DFT results

A free-standing (100) slab, 1.06 nm thick, of NTi (Fm-3m, cubic) (5-atomic-layer slab, ordered O adsorption on the top side at a coverage of 5.6 × 10¹⁴ atoms/cm²) was studied in RPBE on rescaled r2SCAN geometries (remark: not checked against measurements; partly reconstructed from the ideal cut), where its oxygen adsorption energy ΔE_ads per adatom (referenced to ½ O2, negative if favorable, without zero-point correction) equals -2.42 eV.